[PET-OMat-S (machine-learned potential)] Mn7Ni (Im-3m) (remark: without LO-TO splitting): highest Γ-point phonon frequency = 277 1/cm
[SG4] CuAg6Sn2 (P-62m): formation energy = 0.01 eV/atom